First-principles data

Se2V, 2D sheet, in-plane ε_xx = ε_yy = +0.8%
functional: PBE
remark: not the ground state; doubtful
net magnetic moment: 0.22 μB per atom

Al3Co4Fe (space group P4/mmm), biaxially strained by +2% in the (100) plane
functional: PW91
net magnetic moment: 0.67 μB per atom

FeMn (space group Pm-3m)
functional: MS2
net magnetic moment: 1.53 μB per atom

Fe2Ni (space group I4/mmm), +1.6% biaxial strain in the (001) plane
functional: PBEsol
net magnetic moment: 1.95 μB per atom

CrF2 (space group P21/c)
functional: r2SCAN0
net magnetic moment: 1.33 μB per atom

Mn5FeO8 (space group Cm)
functional: PBE+U
net magnetic moment: 0.07 μB per atom

ordered FeSe0.5Te0.5 (space group Pmmn), ε_[001] = -2.4%, uniaxial
functional: PBE
net magnetic moment: 0.75 μB per atom

O8TiV2W (space group Pm)
functional: LDA
net magnetic moment: 0.26 μB per atom

Ba2RuTaO6 (space group Fm-3m), +1% uniaxial strain along [001]
functional: PBEsol
net magnetic moment: 0.10 μB per atom

CrNiO5Si (space group C2/c)
functional: r2SCAN
net magnetic moment: 0.50 μB per atom

O6RuSnSr2 (space group P4/mmm), at 5 GPa
functional: PBEsol
net magnetic moment: 0.00 μB per atom

CrMoSi2 (space group P21), biaxially strained by -2.4% in the (001) plane
functional: r2SCAN
remark: doubtful
net magnetic moment: 0.44 μB per atom

K2ReF4Cl2 (space group P4/mmm), at 1.5 GPa
functional: vdW-DF-cx
net magnetic moment: 0.31 μB per atom

SSe2V2 (space group P-3m1), at 2 GPa
functional: PBE+D3(BJ)
net magnetic moment: 0.77 μB per atom

Ca5Ni2Zn (space group I4/mcm)
functional: PBE
net magnetic moment: 0.00 μB per atom

WVS2Se2 (space group P3m1)
functional: vdW-DF-cx
net magnetic moment: 0.13 μB per atom

Co2MnO10Zn7 (space group P3m1)
functional: PBE+U
net magnetic moment: 0.25 μB per atom

CoO (space group Cmc21)
functional: PBE
net magnetic moment: 0.00 μB per atom

BLuMn2Si (space group Cmcm)
functional: PBE
net magnetic moment: 0.41 μB per atom

Cd4O7V2 (space group Cmce)
functional: PBE+U
net magnetic moment: 0.00 μB per atom

B2Mn (space group P6/mmm)
functional: r2SCAN
net magnetic moment: 0.00 μB per atom
observed: saturation moment per atom = 0.19 μB (per Mn atom, corrected for Mn3B4 impurity)

Cr2SeTe (space group P4mm), +0.8% uniaxial strain along [100]
functional: rev-vdW-DF2
net magnetic moment: 0.16 μB per atom

PtFeNi6 (space group Fm-3m), -0.75% biaxial strain in the (001) plane
functional: PBEsol
net magnetic moment: 0.86 μB per atom

Sr2NiSi2O7 (space group P-421m)
functional: r2SCAN
net magnetic moment: 0.17 μB per atom